1. an O dangling bond (backed by one Si) with added H near the interface of SiO2 on Si(001) (model 2), 3.8 Å into the amorphous SiO2 from interface 2: r²SCAN (remark: one site in one model; its depth differs with its charge; a lower structure may be missing; the same calculation in HSE06 missed its lab check) binding energy (positive if bound) relative to interstitial H 5.3 Å into the amorphous SiO2 (Fermi level at the VBM of Si) 3.60 eV, binding energy (positive if bound) relative to interstitial H 5.3 Å into the amorphous SiO2 (Fermi level at mid-gap of Si) 3.60 eV, binding energy (positive if bound) relative to interstitial H 5.3 Å into the amorphous SiO2 (Fermi level at the CBM of Si) 3.29 eV
2. cubic In3S4 (space group Fd-3m, cubic), r2SCAN-optimized geometry: PBEsol + Boltzmann transport with a constant relaxation time (remark: the same calculation in r2SCAN missed its lab check on Hall coefficients for a constant mean free path) ordinary weak-field Hall coefficient at 295 K (negative if electron-like) -7.92 ×10⁻¹⁰ m³/C
3. single NH3 molecule on suspended graphene with a one-ring hexavacancy whose 6 edge carbons are substituted by nitrogen: r²SCAN+rVV10 (remark: r2SCAN+rVV10 missed its lab check on the few such cases measured) energy relative to the free gas (at the transition state for passing through) 0.010 eV, adsorption energy (in its physisorption well, negative if bound) -0.410 eV, barrier to pass through the sheet from its physisorption well 0.42 eV
4. zb-GaN supercell whose cation sublattice is 4.17% beryllium and whose anion sublattice is 4.17% oxygen, 0 GPa, Ga46Be2N46O2 quasirandom supercell, single configuration: r²SCAN+rVV10 effective coordination number of O 3.8, mean bond length of O 1.993 Å
5. amorphous mixed oxide of indium, gallium and zinc in the atomic proportions 3:1:2, O atom (bonded to 2 In and 1 Ga; 3.76 Å from the defect) at interstitial H (charge -1; as a hydroxyl; nearest metals In at 2.6 Å, In at 2.7 Å, In at 3.0 Å, In at 3.0 Å and In at 3.1 Å): r²SCAN (remark: such values missed their lab check; a learned potential made the glass; the structure isn't a minimum in HSE06; it may ionize in a larger cell; metals trap two of the electrons, and in HSE06 such forms are almost never as stable as charge +1; includes a lasting rearrangement of the glass) quadrupole coupling C_Q of ¹⁷O 3.40 MHz, field-gradient asymmetry η 0.11
6. an isolated pair of neutral Ga and Lu atoms, lowest electronic state found, the interaction energy over the bare nuclei's repulsion: scalar-relativistic r²SCAN (remark: not checked against measurements) screening function (0.8 Å apart) 0.0110, screening function (0.9 Å apart) 0.00749, screening function (1 Å apart) 0.00519, screening function (1.1 Å apart) 0.00362, screening function (1.2 Å apart) 0.00253, screening function (1.3 Å apart) 0.00178
7. V–Br bond cleavage on electron attachment to gas-phase VBr giving Br⁻ and neutral V: r²SCAN-D4//ωB97X-D3(BJ) (remark: not checked against measurements; a ground state's spin is unsure) thermochemical threshold energy at 0 K 1.02 eV
8. α-alumina, substitutional iron impurity at the aluminum site, charge +2, spin 3/2, about C3 symmetry, nucleus: O with 1 Fe at 1.80 Å and 3 Al at 1.93 to 2.13 Å, 1.8 Å from the atom with the most spin, mean of 3 alike: HSE net p spin on the atom (in its PAW sphere) 0.061 electrons
9. neutral Ba atom interacting with a neutral Pb atom in vacuum, lowest electronic state found, unrestricted calculation: scalar-relativistic Hartree-Fock (remark: unlike r2SCAN's) net number of unpaired spins (0.7 Å apart) 4, net number of unpaired spins (0.8 Å apart) 6, net number of unpaired spins (2.4 Å apart) 2, net number of unpaired spins (2.6 Å apart) 4
10. amorphous mixed oxide of indium, gallium and zinc in the atomic proportions 3:1:1, In atom (bonded to 6 O; 3.78 Å from the defect) at interstitial H (charge -1; as H on metal; nearest metals In at 1.8 Å, Ga at 1.8 Å, In at 3.1 Å, Ga at 3.1 Å and In at 3.4 Å): LAK on r²SCAN geometries (remark: such values missed their lab check, which had only other elements; a learned potential made the glass; usually not the lowest form at this charge) quadrupole coupling C_Q of ¹¹⁵In -184 MHz
11. the gas-phase dissociative electron attachment e⁻ + CH3CHFCH3 → iPr⁻ + F, parent molecule: 2-fluoropropane: r²SCAN-D4//ωB97X-D3(BJ) (remark: not checked against measurements) thermochemical threshold energy at 0 K 5.13 eV
12. CH2CH2OH* → CH2CHOH* + H* on Cu(111): harmonic transition-state theory on optB88-vdW//rev-vdW-DF2 (remark: the same calculation in rev-vdW-DF2 missed its lab check on barriers) log10 of the forward rate constant in s⁻¹ (200 °C) 4.3, log10 of the forward rate constant in s⁻¹ (300 °C) 5.9, log10 of the forward rate constant in s⁻¹ (400 °C) 7.0, log10 of the backward rate constant in s⁻¹ (300 °C, per site at unit coverages) 5.2